Relaxed structures from a DFT study of an adatom of Sc on free-standing monolayer 2H-MoTe2

They can include metastable forms and reference structures, such as a clean host or a free molecule. Learned potentials proposed many of the starting structures, and made any amorphous part.

A slab (Mo36ScTe72, charge +2, net moment 1 μB), relaxed in r2SCAN+rVV10:
109
Lattice="21.2375 0 0 -10.6187 18.3922 0 0 0 20" pbc="T T F"
Te 3.55 2.047 7.311
Te 7.08 2.049 7.296
Te 10.62 2.048 7.282
Te 14.159 2.05 7.298
Te 17.694 2.046 7.323
Te -1.779 5.097 7.311
Te 1.779 5.097 7.309
Te 5.317 5.105 7.294
Te 8.853 5.11 7.279
Te 12.388 5.11 7.281
Te 15.923 5.105 7.298
Te -3.544 8.17 7.285
Te 0 8.16 7.293
Te 3.545 8.171 7.28
Te 7.085 8.171 7.279
Te 10.62 8.17 7.278
Te 14.155 8.171 7.282
Te -5.314 11.238 7.284
Te -1.773 11.238 7.282
Te 1.773 11.238 7.281
Te 5.315 11.237 7.279
Te 8.856 11.235 7.294
Te 12.384 11.236 7.296
Te -7.092 14.305 7.311
Te -3.552 14.312 7.295
Te 0 14.309 7.282
Te 3.552 14.313 7.293
Te 7.094 14.303 7.309
Te 10.621 14.294 7.309
Te -5.316 17.382 7.311
Te -1.771 17.376 7.285
Te 1.771 17.377 7.285
Te 5.315 17.384 7.31
Te 0.001 2.037 7.375
Te -8.86 17.377 7.378
Te 8.856 17.374 7.376
Mo 3.564 0.033 9.134
Mo 7.088 0.006 9.094
Mo 10.618 0.006 9.081
Mo 14.15 0.005 9.095
Mo 17.669 0.023 9.139
Mo 1.813 3.07 9.131
Mo 5.315 3.068 9.107
Mo 8.855 3.072 9.083
Mo 12.384 3.071 9.085
Mo 15.921 3.07 9.111
Mo 19.434 3.078 9.139
Mo -0.001 6.114 9.1
Mo 3.552 6.137 9.091
Mo 7.089 6.131 9.081
Mo 10.619 6.131 9.079
Mo 14.151 6.131 9.085
Mo 17.688 6.136 9.095
Mo -1.774 9.192 9.081
Mo 1.776 9.192 9.078
Mo 5.315 9.194 9.077
Mo 8.854 9.187 9.081
Mo 12.385 9.187 9.083
Mo 15.923 9.194 9.081
Mo 7.079 12.247 9.09
Mo -3.545 12.258 9.081
Mo 0 12.262 9.075
Mo 3.547 12.258 9.078
Mo 10.619 12.256 9.106
Mo 14.159 12.25 9.093
Mo -5.322 15.335 9.103
Mo -1.77 15.332 9.081
Mo 1.77 15.332 9.08
Mo 5.323 15.337 9.1
Mo 8.868 15.286 9.13
Mo 12.37 15.288 9.133
Mo -0.004 0.003 9.188
Te 10.618 2.047 10.881
Te 0.007 2.134 10.906
Te 3.581 2.066 10.934
Te 7.104 2.051 10.89
Te 14.133 2.05 10.892
Te 17.659 2.066 10.934
Te 1.795 5.149 10.9
Te 5.329 5.127 10.888
Te 8.856 5.113 10.88
Te 12.381 5.113 10.881
Te 15.91 5.127 10.893
Te -1.79 5.152 10.909
Te -3.546 8.188 10.883
Te 0.002 8.182 10.878
Te 3.548 8.187 10.88
Te 7.083 8.172 10.877
Te 10.619 8.166 10.881
Te 14.155 8.173 10.88
Te -5.302 11.229 10.883
Te -1.767 11.24 10.874
Te 1.77 11.24 10.871
Te 5.303 11.227 10.881
Te 8.843 11.214 10.887
Te 12.395 11.215 10.889
Te -7.058 14.268 10.904
Te -3.532 14.301 10.88
Te 0.001 14.303 10.874
Te 3.534 14.3 10.877
Te 7.058 14.264 10.899
Te 10.62 14.258 10.934
Te -8.782 17.331 10.908
Te 8.774 17.319 10.906
Te -5.267 17.37 10.905
Te -1.757 17.37 10.883
Te 1.755 17.369 10.883
Te 5.262 17.366 10.909
Sc -10.608 18.383 12.722

A slab (Mo36ScTe72, net moment 3 μB), relaxed in r2SCAN+rVV10:
109
Lattice="21.2375 0 0 -10.6187 18.3922 0 0 0 20" pbc="T T F"
Te 17.693 2.049 7.25
Te 8.85 5.109 7.249
Te 12.389 5.109 7.248
Te 7.081 8.175 7.25
Te 10.62 8.174 7.248
Te 14.16 8.174 7.249
Te 10.62 14.298 7.249
Te 0.001 2.039 7.301
Te 3.547 2.047 7.25
Te 7.079 2.044 7.257
Te 10.62 2.044 7.25
Te 14.161 2.045 7.258
Te -1.77 5.113 7.259
Te 1.773 5.114 7.258
Te 5.31 5.108 7.257
Te 15.93 5.108 7.257
Te -3.537 8.178 7.251
Te 0.002 8.175 7.258
Te 3.54 8.179 7.252
Te -5.305 11.24 7.251
Te -1.767 11.242 7.254
Te 1.771 11.242 7.254
Te 5.308 11.24 7.252
Te 8.852 11.241 7.258
Te 12.389 11.241 7.257
Te -7.076 14.303 7.259
Te -3.539 14.307 7.258
Te 0.002 14.306 7.255
Te 3.543 14.307 7.259
Te 7.079 14.303 7.26
Te -8.853 17.374 7.301
Te -5.305 17.371 7.259
Te -1.766 17.369 7.252
Te 1.769 17.369 7.253
Te 5.307 17.371 7.26
Te 8.855 17.374 7.302
Mo 10.62 0.002 9.047
Mo 8.853 3.069 9.046
Mo 12.386 3.069 9.046
Mo -3.54 6.141 9.049
Mo 3.543 6.141 9.049
Mo 7.084 6.133 9.046
Mo 10.62 6.131 9.043
Mo 14.155 6.132 9.045
Mo -5.309 9.196 9.045
Mo -1.769 9.2 9.049
Mo 1.772 9.2 9.049
Mo 5.312 9.196 9.046
Mo 8.851 9.191 9.046
Mo 12.389 9.192 9.045
Mo -7.071 12.255 9.049
Mo -3.536 12.261 9.049
Mo 0.002 12.263 9.05
Mo -1.766 15.327 9.05
Mo -3.53 18.39 9.05
Mo 0.001 0.001 9.101
Mo 3.574 0.029 9.061
Mo 14.151 -0.002 9.05
Mo 17.665 0.031 9.061
Mo 1.813 3.082 9.06
Mo 5.308 3.065 9.055
Mo 15.932 3.065 9.055
Mo 19.426 3.081 9.061
Mo 0.001 6.134 9.057
Mo 3.54 12.261 9.05
Mo 7.075 12.256 9.05
Mo 10.621 12.265 9.055
Mo -5.306 15.327 9.057
Mo 1.769 15.327 9.05
Mo 5.31 15.326 9.058
Mo 8.859 15.283 9.062
Mo 12.38 15.284 9.061
Te 7.088 2.046 10.842
Te 10.62 2.046 10.841
Te 14.151 2.047 10.842
Te 5.316 5.116 10.841
Te 8.853 5.111 10.84
Te 12.387 5.111 10.84
Te 15.924 5.117 10.841
Te -3.541 8.182 10.843
Te 0.001 8.183 10.845
Te 3.544 8.181 10.844
Te 7.082 8.174 10.841
Te 10.62 8.171 10.84
Te 14.159 8.174 10.84
Te -5.304 11.235 10.843
Te -1.767 11.242 10.845
Te 1.77 11.242 10.845
Te 5.308 11.235 10.844
Te 8.848 11.231 10.841
Te 12.393 11.231 10.841
Te -3.533 14.302 10.846
Te 0.001 14.305 10.846
Te 3.536 14.303 10.847
Te -1.762 17.37 10.844
Te 1.764 17.371 10.845
Te 0.001 2.102 10.856
Te 3.558 2.054 10.87
Te 17.681 2.055 10.872
Te -1.78 5.132 10.85
Te 1.782 5.132 10.851
Te -7.065 14.285 10.85
Te 7.068 14.285 10.852
Te 10.621 14.285 10.872
Te -8.799 17.342 10.858
Te 8.8 17.343 10.857
Te -5.284 17.37 10.851
Te 5.286 17.371 10.852
Sc -0.001 0.001 12.752

A slab (Mo36ScTe72, net moment 1 μB), relaxed in r2SCAN+rVV10:
109
Lattice="21.2375 0 0 -10.6187 18.3922 0 0 0 20" pbc="T T F"
Te 3.528 2.05 7.324
Te 7.068 2.042 7.329
Te 10.62 2.042 7.312
Te 14.173 2.043 7.331
Te 0 2.129 7.3
Te 17.717 2.052 7.335
Te -1.776 5.139 7.331
Te 1.777 5.138 7.33
Te 5.309 5.107 7.316
Te 8.85 5.103 7.315
Te 12.392 5.103 7.318
Te 15.932 5.108 7.32
Te -3.537 8.185 7.316
Te 0.001 8.187 7.315
Te 3.54 8.186 7.31
Te 7.079 8.167 7.316
Te 10.621 8.165 7.311
Te 14.162 8.166 7.319
Te -5.301 11.232 7.31
Te -1.768 11.247 7.314
Te 1.768 11.247 7.313
Te 5.303 11.233 7.307
Te 8.846 11.227 7.33
Te 12.398 11.225 7.331
Te -7.067 14.278 7.304
Te -3.548 14.311 7.331
Te 0 14.31 7.309
Te 3.548 14.31 7.328
Te 7.069 14.279 7.3
Te 10.622 14.261 7.308
Te -5.322 17.37 7.316
Te -1.772 17.373 7.314
Te 1.772 17.373 7.315
Te 5.318 17.37 7.311
Te -8.895 17.348 7.419
Te 8.89 17.35 7.414
Mo 3.574 0.023 9.129
Mo 10.618 0.004 9.109
Mo 17.655 0.012 9.128
Mo -1.763 3.109 9.139
Mo 1.778 3.097 9.129
Mo 5.294 3.074 9.122
Mo 8.854 3.062 9.111
Mo 12.386 3.06 9.112
Mo 15.944 3.076 9.126
Mo 7.079 6.122 9.11
Mo 10.62 6.127 9.11
Mo 14.162 6.122 9.114
Mo -3.553 6.153 9.118
Mo -0.001 6.16 9.123
Mo 3.557 6.156 9.113
Mo -5.305 9.198 9.112
Mo -1.766 9.207 9.112
Mo 1.769 9.206 9.11
Mo 5.307 9.198 9.108
Mo 8.852 9.175 9.111
Mo 12.389 9.175 9.113
Mo 10.623 12.241 9.123
Mo -7.05 12.251 9.118
Mo -3.539 12.253 9.112
Mo 0 12.272 9.108
Mo 3.541 12.253 9.109
Mo 7.052 12.251 9.114
Mo 8.841 15.183 9.128
Mo 12.401 15.183 9.134
Mo -5.333 15.329 9.121
Mo -1.762 15.332 9.11
Mo 1.763 15.331 9.109
Mo 5.332 15.331 9.118
Mo -3.543 18.38 9.114
Mo 3.545 18.38 9.115
Mo -0.005 0.2 9.151
Te -8.846 17.321 10.844
Te 8.834 17.313 10.844
Te 7.079 2.041 10.9
Te 10.619 2.041 10.908
Te 14.16 2.04 10.903
Te 17.706 2.05 10.922
Te 3.539 2.054 10.926
Te 5.314 5.118 10.912
Te 8.851 5.104 10.904
Te 12.388 5.103 10.905
Te 15.926 5.118 10.918
Te -1.786 5.167 10.919
Te 1.791 5.161 10.91
Te -3.539 8.193 10.911
Te 0.003 8.2 10.914
Te 3.543 8.192 10.908
Te 7.077 8.167 10.901
Te 10.619 8.162 10.91
Te 14.162 8.167 10.905
Te -5.295 11.228 10.915
Te -1.764 11.249 10.907
Te 1.768 11.249 10.904
Te 5.298 11.228 10.911
Te 8.837 11.217 10.9
Te 12.403 11.215 10.904
Te 10.618 14.246 10.947
Te -7.05 14.261 10.943
Te -3.538 14.307 10.896
Te 0.001 14.309 10.908
Te 3.54 14.305 10.894
Te 7.052 14.261 10.937
Te -5.299 17.368 10.922
Te -1.766 17.371 10.906
Te 1.766 17.37 10.905
Te 5.294 17.364 10.926
Te 0.005 2.197 10.987
Sc 21.215 0.005 12.7

A slab (Mo36ScTe72, net moment 3 μB), relaxed in r2SCAN+rVV10:
109
Lattice="21.2375 0 0 -10.6187 18.3922 0 0 0 20" pbc="T T F"
Te 3.536 2.036 7.315
Te 7.075 2.046 7.302
Te 10.611 2.048 7.295
Te 14.144 2.046 7.304
Te 17.661 2.068 7.278
Te -1.781 5.129 7.289
Te 1.767 5.097 7.309
Te 5.303 5.103 7.315
Te 8.843 5.114 7.299
Te 12.38 5.117 7.29
Te 15.92 5.123 7.305
Te -3.54 8.185 7.29
Te 0.004 8.165 7.312
Te 3.542 8.171 7.304
Te 7.078 8.177 7.301
Te 10.613 8.181 7.3
Te 14.153 8.183 7.297
Te -5.299 11.236 7.293
Te -1.76 11.238 7.296
Te 1.778 11.237 7.297
Te 5.315 11.242 7.304
Te 12.386 11.245 7.303
Te 8.853 11.252 7.316
Te -7.058 14.286 7.305
Te -3.528 14.3 7.296
Te 0.008 14.3 7.294
Te 3.552 14.309 7.312
Te 7.091 14.317 7.308
Te 10.625 14.315 7.316
Te -8.787 17.337 7.298
Te -5.28 17.364 7.304
Te -1.76 17.366 7.292
Te 1.763 17.368 7.288
Te 5.288 17.373 7.287
Te -0.032 2.02 7.392
Te 8.856 17.414 7.393
Mo 7.105 0 9.095
Mo 10.62 -0.001 9.088
Mo 17.588 0.072 9.102
Mo 1.8 3.081 9.125
Mo 5.309 3.054 9.109
Mo 8.844 3.069 9.092
Mo 12.373 3.077 9.088
Mo 15.913 3.077 9.097
Mo 19.353 3.126 9.103
Mo -0.004 6.115 9.106
Mo 3.532 6.133 9.104
Mo 7.078 6.136 9.098
Mo 10.616 6.135 9.091
Mo 14.142 6.141 9.089
Mo -3.537 6.158 9.093
Mo -5.306 9.199 9.09
Mo -1.774 9.2 9.093
Mo 1.777 9.2 9.097
Mo 5.313 9.197 9.098
Mo 8.845 9.197 9.098
Mo 12.384 9.202 9.094
Mo -7.065 12.243 9.096
Mo -3.529 12.258 9.091
Mo 0.009 12.259 9.092
Mo 3.542 12.256 9.097
Mo 7.074 12.271 9.104
Mo 10.631 12.272 9.11
Mo -8.816 15.297 9.112
Mo -5.288 15.317 9.1
Mo -1.76 15.322 9.09
Mo 1.766 15.333 9.091
Mo 5.324 15.342 9.105
Mo 8.851 15.296 9.125
Mo -10.473 18.312 9.142
Mo -7.034 18.382 9.112
Mo 3.519 18.379 9.092
Te 3.55 2.035 10.912
Te 7.091 2.042 10.894
Te 10.614 2.046 10.882
Te 14.135 2.047 10.878
Te -0.042 2.08 10.855
Te 17.645 2.077 10.925
Te -1.794 5.144 10.911
Te 1.773 5.123 10.911
Te 5.31 5.111 10.892
Te 8.849 5.112 10.887
Te 12.381 5.115 10.887
Te 15.915 5.13 10.879
Te -3.543 8.188 10.892
Te 0 8.176 10.884
Te 3.542 8.179 10.894
Te 7.079 8.176 10.895
Te 10.617 8.176 10.888
Te 14.156 8.18 10.884
Te -5.294 11.231 10.89
Te -1.761 11.24 10.887
Te 1.772 11.24 10.893
Te 5.308 11.239 10.895
Te 8.85 11.241 10.892
Te 12.397 11.234 10.895
Te -7.039 14.265 10.898
Te -3.519 14.296 10.889
Te 0.007 14.301 10.887
Te 3.54 14.308 10.882
Te 7.07 14.299 10.911
Te 10.633 14.305 10.913
Te -8.72 17.3 10.944
Te -5.252 17.359 10.898
Te -1.752 17.365 10.888
Te 1.758 17.37 10.891
Te 5.268 17.377 10.911
Te 8.799 17.394 10.852
Sc -10.573 18.367 12.722

A slab (Mo36ScTe72, net moment 3 μB), relaxed in r2SCAN+rVV10:
109
Lattice="21.2375 0 0 -10.6187 18.3922 0 0 0 20" pbc="T T F"
Te -0.001 2.043 7.239
Te 3.546 2.039 7.208
Te 7.082 2.04 7.203
Te 10.617 2.04 7.203
Te 14.153 2.04 7.209
Te 17.7 2.043 7.241
Te -1.769 5.126 7.202
Te 1.769 5.116 7.209
Te 5.308 5.108 7.203
Te 8.849 5.108 7.199
Te 12.391 5.107 7.205
Te 15.928 5.115 7.209
Te -3.539 8.175 7.217
Te -0.001 8.176 7.215
Te 3.538 8.178 7.201
Te 7.079 8.174 7.198
Te 10.619 8.174 7.198
Te 14.16 8.177 7.203
Te -5.307 11.241 7.207
Te -1.77 11.242 7.209
Te 1.767 11.242 7.207
Te 5.306 11.239 7.201
Te 8.849 11.242 7.204
Te 12.392 11.239 7.203
Te -7.079 14.305 7.217
Te -3.539 14.304 7.21
Te -0.001 14.305 7.209
Te 3.539 14.305 7.216
Te 7.073 14.302 7.209
Te 10.625 14.302 7.207
Te -8.835 17.363 7.203
Te -5.309 17.369 7.216
Te -1.77 17.367 7.208
Te 1.77 17.369 7.217
Te 5.295 17.361 7.201
Te 8.85 17.373 7.241
Mo 7.084 0 9.003
Mo 10.613 0.001 9.003
Mo -1.769 3.13 9.014
Mo 1.806 3.086 9
Mo 5.318 3.062 9
Mo 8.85 3.066 8.996
Mo 12.38 3.061 9.001
Mo 15.892 3.087 9.003
Mo -3.536 6.131 9.013
Mo -0.005 6.135 9.013
Mo 3.542 6.14 8.999
Mo 7.081 6.131 8.993
Mo 10.617 6.132 8.994
Mo 14.158 6.139 9.001
Mo -5.314 9.201 9.003
Mo -1.769 9.203 9.007
Mo 1.773 9.2 9.002
Mo 5.311 9.195 8.995
Mo 8.85 9.193 8.993
Mo 12.387 9.194 8.996
Mo -7.077 12.256 9.003
Mo -3.539 12.262 9.005
Mo -0.001 12.263 9.005
Mo 3.539 12.256 9.002
Mo 7.072 12.255 8.999
Mo 10.625 12.257 9
Mo -8.847 15.33 9.014
Mo -5.304 15.324 9.008
Mo -1.77 15.325 9.005
Mo 1.764 15.323 9.007
Mo 5.306 15.33 9.013
Mo 8.85 15.284 9.001
Mo -10.563 18.362 9.015
Mo -7.079 18.387 9.014
Mo 3.542 18.387 9.014
Mo 7.022 18.36 9.014
Te 3.561 2.048 10.802
Te 7.086 2.046 10.795
Te 10.612 2.045 10.796
Te 14.136 2.047 10.803
Te 0.018 2.055 10.798
Te 17.68 2.055 10.788
Te -1.769 5.14 10.83
Te 1.784 5.126 10.801
Te 5.314 5.112 10.789
Te 8.849 5.111 10.789
Te 12.383 5.112 10.789
Te 15.914 5.126 10.804
Te -3.544 8.183 10.798
Te 0.004 8.184 10.8
Te 3.545 8.179 10.795
Te 7.081 8.173 10.788
Te 10.616 8.173 10.79
Te 14.153 8.179 10.796
Te -5.309 11.24 10.8
Te -1.77 11.244 10.802
Te 1.769 11.24 10.798
Te 5.308 11.232 10.796
Te 8.849 11.233 10.789
Te 12.39 11.232 10.795
Te -7.075 14.297 10.799
Te -3.537 14.303 10.802
Te -0.003 14.303 10.802
Te 3.535 14.297 10.799
Te 7.072 14.283 10.802
Te 10.626 14.284 10.804
Te 8.849 17.349 10.793
Te -8.823 17.356 10.83
Te -5.3 17.369 10.8
Te -1.77 17.369 10.799
Te 1.761 17.369 10.799
Te 5.283 17.354 10.831
Sc 19.461 1.022 12.802

A slab (Mo36ScTe72, charge +1, net moment 2 μB), relaxed in r2SCAN+rVV10:
109
Lattice="21.2375 0 0 -10.6187 18.3922 0 0 0 20" pbc="T T F"
Te 0.002 2.046 7.326
Te 3.546 2.046 7.291
Te 7.079 2.048 7.285
Te 10.62 2.048 7.276
Te 14.161 2.047 7.285
Te 17.694 2.045 7.287
Te -1.776 5.11 7.285
Te 1.775 5.11 7.284
Te 5.312 5.106 7.285
Te 8.85 5.111 7.276
Te 12.387 5.11 7.274
Te 15.925 5.106 7.284
Te -3.543 8.173 7.274
Te 0 8.166 7.281
Te 3.542 8.173 7.275
Te 7.082 8.174 7.275
Te 10.618 8.174 7.274
Te 14.154 8.173 7.276
Te -5.31 11.237 7.274
Te -1.771 11.238 7.272
Te 1.77 11.238 7.271
Te 5.31 11.239 7.273
Te 8.852 11.241 7.284
Te 12.385 11.24 7.284
Te -7.077 14.3 7.286
Te -3.543 14.308 7.281
Te 0 14.306 7.272
Te 3.545 14.309 7.28
Te 7.081 14.301 7.285
Te 10.621 14.299 7.287
Te -8.842 17.367 7.327
Te -5.302 17.374 7.286
Te -1.767 17.374 7.275
Te 1.77 17.373 7.274
Te 5.307 17.374 7.285
Te 8.849 17.369 7.327
Mo 3.57 0.015 9.099
Mo 7.089 0.002 9.079
Mo 10.621 0.003 9.071
Mo 14.152 0 9.078
Mo 17.674 0.016 9.098
Mo 1.798 3.083 9.098
Mo 5.312 3.066 9.089
Mo 8.852 3.07 9.074
Mo 12.387 3.07 9.074
Mo 15.93 3.065 9.087
Mo 19.44 3.079 9.097
Mo -3.545 6.137 9.077
Mo 0 6.123 9.082
Mo 3.543 6.136 9.078
Mo 7.083 6.133 9.074
Mo 10.619 6.133 9.072
Mo 14.153 6.131 9.073
Mo -1.773 9.194 9.07
Mo 1.772 9.195 9.07
Mo 5.311 9.196 9.07
Mo 8.851 9.194 9.073
Mo 12.384 9.193 9.073
Mo 15.926 9.195 9.07
Mo -7.075 12.254 9.078
Mo -3.54 12.258 9.07
Mo 0.001 12.261 9.067
Mo 3.54 12.259 9.069
Mo 7.075 12.256 9.077
Mo 10.619 12.262 9.087
Mo -5.311 15.33 9.083
Mo -1.767 15.329 9.071
Mo 1.768 15.33 9.07
Mo 5.315 15.33 9.082
Mo 8.852 15.294 9.098
Mo 12.39 15.294 9.098
Mo -10.615 18.39 9.114
Te 7.093 2.047 10.875
Te 10.62 2.046 10.868
Te 14.147 2.046 10.873
Te 0.001 2.098 10.871
Te 3.557 2.053 10.895
Te 17.683 2.052 10.897
Te -1.784 5.136 10.882
Te 1.783 5.137 10.885
Te 5.318 5.119 10.874
Te 8.853 5.113 10.869
Te 12.385 5.112 10.87
Te 15.919 5.118 10.873
Te -3.544 8.182 10.869
Te 0 8.179 10.866
Te 3.543 8.183 10.869
Te 7.08 8.176 10.868
Te 10.618 8.172 10.87
Te 14.155 8.174 10.867
Te -5.303 11.232 10.869
Te -1.767 11.239 10.864
Te 1.768 11.24 10.864
Te 5.302 11.234 10.869
Te 8.844 11.23 10.873
Te 12.392 11.229 10.873
Te -7.059 14.279 10.883
Te -3.531 14.301 10.867
Te 0.001 14.302 10.865
Te 3.534 14.302 10.865
Te 7.062 14.281 10.883
Te 10.621 14.285 10.897
Te -8.798 17.342 10.874
Te 8.804 17.342 10.872
Te -5.275 17.368 10.885
Te -1.758 17.369 10.87
Te 1.762 17.369 10.87
Te 5.28 17.368 10.883
Sc 0.001 0.003 12.729

A slab (Mo36ScTe72, charge +2, net moment 1 μB), relaxed in HSE06:
109
Lattice="21.0747 0 0 -10.5374 18.2512 0 0 0 20" pbc="T T F"
Te 3.524 2.032 7.298
Te 7.028 2.033 7.286
Te 10.538 2.032 7.273
Te 14.049 2.034 7.288
Te 17.555 2.031 7.308
Te -1.766 5.06 7.298
Te 1.766 5.06 7.297
Te 5.277 5.067 7.285
Te 8.785 5.071 7.271
Te 12.292 5.071 7.272
Te 15.8 5.067 7.287
Te -3.517 8.109 7.274
Te 0 8.097 7.284
Te 3.518 8.11 7.272
Te 7.031 8.109 7.272
Te 10.538 8.108 7.27
Te 14.046 8.109 7.273
Te 8.787 11.149 7.286
Te 12.29 11.149 7.287
Te -5.272 11.151 7.273
Te -1.758 11.151 7.272
Te 1.759 11.152 7.272
Te 5.273 11.151 7.272
Te -7.035 14.193 7.297
Te -3.523 14.201 7.285
Te 0.001 14.198 7.272
Te 3.524 14.202 7.285
Te 7.038 14.192 7.298
Te 10.54 14.184 7.297
Te -5.271 17.248 7.296
Te -1.755 17.242 7.274
Te 1.757 17.242 7.275
Te 5.273 17.25 7.299
Te 0 2.024 7.359
Te -8.788 17.242 7.361
Te 8.787 17.24 7.36
Mo 3.541 0.031 9.112
Mo 7.035 0.004 9.075
Mo 10.537 0.004 9.064
Mo 14.041 0.004 9.078
Mo 17.534 0.023 9.118
Mo 1.798 3.049 9.11
Mo 5.275 3.045 9.088
Mo 8.787 3.048 9.067
Mo 12.289 3.047 9.068
Mo 15.8 3.046 9.091
Mo 19.284 3.054 9.116
Mo -0.001 6.066 9.082
Mo 3.524 6.091 9.074
Mo 7.034 6.084 9.066
Mo 10.538 6.084 9.064
Mo 14.043 6.085 9.068
Mo 17.553 6.09 9.077
Mo -1.76 9.122 9.064
Mo 1.762 9.121 9.063
Mo 5.273 9.124 9.062
Mo 8.786 9.118 9.066
Mo 12.29 9.118 9.067
Mo 15.802 9.124 9.064
Mo -3.517 12.164 9.064
Mo 0.001 12.167 9.059
Mo 3.519 12.164 9.063
Mo 7.024 12.155 9.074
Mo 10.538 12.163 9.089
Mo 14.053 12.157 9.075
Mo -5.281 15.218 9.082
Mo -1.755 15.215 9.064
Mo 1.756 15.215 9.064
Mo 5.283 15.22 9.083
Mo 8.799 15.17 9.111
Mo 12.28 15.17 9.111
Mo -0.003 0.003 9.161
Te -1.754 11.153 10.85
Te 1.756 11.153 10.849
Te 3.554 2.049 10.904
Te 7.049 2.034 10.864
Te 10.537 2.03 10.857
Te 14.026 2.034 10.867
Te 0.005 2.116 10.87
Te 17.523 2.05 10.905
Te -1.777 5.111 10.881
Te 1.78 5.108 10.875
Te 5.287 5.086 10.864
Te 8.788 5.073 10.857
Te 12.287 5.074 10.858
Te 15.789 5.088 10.867
Te -3.518 8.124 10.858
Te 0.001 8.118 10.853
Te 3.52 8.123 10.857
Te 7.028 8.11 10.855
Te 10.538 8.104 10.858
Te 14.047 8.111 10.856
Te -5.261 11.143 10.859
Te 5.262 11.142 10.858
Te 8.776 11.13 10.864
Te 12.301 11.131 10.864
Te -7.002 14.159 10.878
Te -3.505 14.191 10.853
Te 0 14.193 10.85
Te 3.507 14.191 10.854
Te 7.005 14.157 10.875
Te 10.54 14.151 10.906
Te -8.712 17.198 10.866
Te -5.225 17.236 10.879
Te -1.743 17.236 10.859
Te 1.742 17.236 10.859
Te 5.223 17.234 10.883
Te 8.71 17.191 10.871
Sc -10.523 18.242 12.73

A slab (Mo36ScTe72, charge +1, net moment 2 μB), relaxed in HSE06:
109
Lattice="21.0747 0 0 -10.5374 18.2512 0 0 0 20" pbc="T T F"
Te 0 2.033 7.309
Te 3.519 2.032 7.277
Te 7.026 2.031 7.274
Te 10.539 2.031 7.268
Te 14.051 2.031 7.276
Te 17.557 2.032 7.277
Te -1.761 5.073 7.276
Te 1.762 5.074 7.274
Te 5.272 5.068 7.274
Te 8.784 5.071 7.267
Te 12.293 5.071 7.267
Te 15.804 5.068 7.276
Te -3.514 8.113 7.267
Te 0.001 8.108 7.273
Te 3.516 8.113 7.267
Te 7.029 8.11 7.267
Te 10.538 8.11 7.267
Te 14.048 8.11 7.268
Te -5.268 11.151 7.267
Te -1.756 11.153 7.267
Te 1.758 11.153 7.267
Te 5.27 11.151 7.267
Te 8.785 11.152 7.275
Te 12.292 11.152 7.275
Te -7.023 14.189 7.275
Te -3.515 14.197 7.273
Te 0.001 14.196 7.267
Te 3.517 14.198 7.274
Te 7.025 14.19 7.275
Te 10.538 14.189 7.275
Te -8.777 17.235 7.309
Te -5.262 17.24 7.274
Te -1.753 17.239 7.267
Te 1.755 17.239 7.267
Te 5.264 17.24 7.276
Te 8.778 17.236 7.31
Mo 0.001 0 9.09
Mo 3.537 0.014 9.076
Mo 7.033 0.001 9.061
Mo 10.539 0.003 9.057
Mo 14.043 0.001 9.062
Mo 17.54 0.016 9.078
Mo 5.27 3.042 9.069
Mo 8.784 3.045 9.058
Mo 12.292 3.046 9.059
Mo 15.807 3.042 9.071
Mo 1.781 3.056 9.077
Mo 19.294 3.054 9.077
Mo -3.516 6.091 9.062
Mo 0.002 6.079 9.065
Mo 3.518 6.089 9.061
Mo 7.03 6.084 9.058
Mo 10.539 6.084 9.057
Mo 14.046 6.084 9.059
Mo -5.27 9.125 9.057
Mo -1.758 9.126 9.057
Mo 1.76 9.126 9.057
Mo 5.272 9.125 9.056
Mo 8.784 9.122 9.058
Mo 12.292 9.122 9.058
Mo -7.021 12.16 9.061
Mo -3.513 12.165 9.057
Mo 0.001 12.168 9.055
Mo 3.515 12.165 9.057
Mo 7.022 12.161 9.061
Mo 10.538 12.168 9.069
Mo -5.271 15.212 9.065
Mo -1.754 15.212 9.057
Mo 1.755 15.212 9.057
Mo 5.274 15.212 9.066
Mo 8.783 15.181 9.077
Mo 12.293 15.182 9.076
Te 7.037 2.03 10.85
Te 10.538 2.03 10.846
Te 0.001 2.079 10.841
Te 5.277 5.078 10.849
Te 8.785 5.072 10.847
Te 12.291 5.072 10.848
Te -3.515 8.12 10.848
Te 0.001 8.117 10.845
Te 3.517 8.119 10.847
Te 7.027 8.111 10.846
Te 10.538 8.108 10.848
Te 14.049 8.111 10.846
Te -5.263 11.147 10.848
Te 5.265 11.147 10.848
Te 8.779 11.143 10.849
Te 12.298 11.143 10.85
Te -1.754 11.154 10.844
Te 1.756 11.154 10.844
Te -3.507 14.193 10.845
Te 0.001 14.194 10.845
Te 3.509 14.193 10.845
Te -8.737 17.212 10.843
Te -1.748 17.237 10.847
Te 1.749 17.237 10.849
Te 8.739 17.212 10.842
Te 3.526 2.036 10.866
Te 14.039 2.031 10.85
Te 17.55 2.036 10.87
Te -1.768 5.095 10.857
Te 1.77 5.095 10.857
Te 15.799 5.079 10.851
Te -7.009 14.173 10.856
Te 7.011 14.172 10.857
Te 10.538 14.18 10.868
Te -5.24 17.236 10.857
Te 5.242 17.236 10.858
Sc 0.001 0.002 12.733
